We ran PET-MAD-S 1.6 (machine-learned potential) on TiGa (Amm2) and found that its volume is 15.5 Å³ per atom.
We ran DFT (PBEsol) on Hf3ZrMo6Cr2 (R3m) and found that its heat of formation is -0.12 eV per atom.
We ran r²SCAN+rVV10 on Ag2CdSnSe2S2 (Pm) and found that its calculated band gap is 0.00 eV.
We ran DFT (LDA) on Sr$_{2}$TeBr$_{2}$ (R$\bar{3}$m) and found that its electron band mass is 0.55 m_e.
When Fe$_{3}$Al (Fm$\bar{3}$m) ((001) biaxial strain, ε = +1%) is calculated with SCAN, the magnetic moment is 1.82 μB/atom. In the lab, unstrained Fe3Al (Fm-3m) shows a saturation moment per atom of 1.3 μB.
When MoNi$_{5}$ (P$\bar{6}$2m) is calculated with DFT (PBEsol), the elastic tensor component C$_{33}$ is 426.4 GPa, the elastic tensor component C$_{44}$ is 65.17 GPa, the polycrystalline Poisson's ratio ν (Hill average) is 0.344, the polycrystalline P-wave velocity is 6.144 km/s, the transverse wave speed c$_{T}$ in a polycrystalline solid is 2.997 km/s and the Debye temperature from elastic constants is 449.6 K.
We ran SevenNet-0 (machine-learned potential) on Li$_{2}$Hg$_{2}$PSb (R3m) (at the lattice parameters of Li$_{2}$Cd$_{2}$PSb) (remark: without LO-TO splitting) and found that its highest-frequency Γ mode without LO–TO splitting is 284 cm⁻¹.
We ran DFT (PBEsol) on A15 V$_{3}$Ge (under uniaxial strain of -1.5% in the [001] direction) and found that its wavenumber of the lowest-lying optical phonon at the Brillouin zone centre (negative if imaginary) is 121.9 cm⁻¹.
When Sr$_{2}$Nb$_{2}$O$_{7}$ (C2/m) is calculated with PET-OMAD-S (machine-learned potential), the G$_{H}$ is 23.55 GPa, the Young's modulus (Voigt–Reuss–Hill average) is 64.49 GPa, the polycrystalline Poisson's ratio ν (Hill average) is 0.369, the polycrystalline P-wave velocity is 5.283 km/s, the transverse wave speed c$_{T}$ in a polycrystalline solid is 2.407 km/s and the Debye temperature from elastic constants is 310.8 K.
We ran HSEsol on Ti3AlC (Pm-3m) and found that its density of states N(E) averaged over approximately E$_{F}$ ± 0.2 eV is 0.392 states/eV per atom.
We ran SCAN+rVV10 on V$_{2}$Al (Cmcm) and found that its heat of formation is -0.19 eV per atom.
We ran DFT (PBEsol) on Ca3AlGa2Si2NbO14 (C2) and found that its static dielectric constant κ is 26.4.
When InGaAlN$_{3}$ (Cmc2$_{1}$) is calculated with DFT (PBEsol) (remark: doubtful), the orientationally averaged effective hole mass (harmonic average) is 0.512 m_e.
When AuCuGa$_{2}$Te$_{4}$ (I$\bar{4}$2m) is calculated with WC, the volume is 28.2 Å³ per atom.
When RbCaH2F (P4/mmm) is calculated with N12, the volume is 17.7 Å³ per atom.
When Ag$_{2}$LaInSi (I4mm) is calculated with DFT (r2SCAN), the density of states N(E) averaged over approximately E$_{F}$ ± 0.2 eV is 0.361 states/eV per atom, the isotropically averaged Drude plasma energy is 4.649 eV, the basal-plane Drude plasma energy ħω_p is 4.269 eV, the c-axis unscreened plasma energy is 5.330 eV, the direction-averaged resistivity scaling figure of merit (ρ$_{0λ}$) is 16.72 10⁻¹⁶ Ω m² and the basal-plane ρλ is 20.02 10⁻¹⁶ Ω m².
When B4P2AsSb (R3m) (at 3 GPa) is calculated with OFR2, the volume is 13.5 Å³ per atom.
When Ni$_{2}$Zn$_{2}$Ge (P$\bar{3}$m1) is calculated with hybrid DFT (HSE06), the G$_{H}$ is 54.11 GPa, the Young's modulus (Voigt–Reuss–Hill average) is 142.5 GPa, the elastic tensor component C$_{11}$ is 210.9 GPa, the elastic tensor component C$_{12}$ is 109.4 GPa, the elastic tensor component C$_{13}$ is 78.25 GPa and the elastic tensor component C$_{33}$ is 214.0 GPa.
When rock-salt InP (Fm-3m) (-1.5% uniaxial strain along [111]) is calculated with DFT (PBEsol), the calculated band gap is 0.00 eV. Measurements on unstrained InP (zincblende, F-43m) find a band gap of 1.29 eV (300 K).
We ran vdW-DF2 on ZnSiAs$_{2}$ (Pna2$_{1}$) and found that its calculated E$_{g}$ (direct) is 0.147 eV. Measurements on ZnSiAs2 (chalcopyrite, I-42d) find a smallest direct gap of 2.13 eV (298 K).
When BaCuO$_{4}$ (P$\bar{1}$) is calculated with hybrid DFT (HSE06), the wavenumber of the lowest-lying optical phonon at the Brillouin zone centre (negative if imaginary) is 76.54 cm⁻¹.
We ran MGGAC on Cd$_{3}$Zn$_{3}$SeTe$_{5}$ (P3m1) and found that its electron band mass is 0.23 m_e.
We ran DFT (PBEsol) on CaSn$_{2}$Se$_{3}$ (Immm) and found that its orientationally averaged effective hole mass (harmonic average) is 0.123 m_e, its G$_{H}$ is 29.59 GPa, its Young's modulus (Voigt–Reuss–Hill average) is 75.14 GPa, its polycrystalline Poisson's ratio ν (Hill average) is 0.270 and its polycrystalline P-wave velocity is 4.163 km/s.
We ran DFT (r2SCAN) on AgAlGeS4 (I-4) and found that its orientationally averaged effective hole mass (harmonic average) is 1.277 m_e.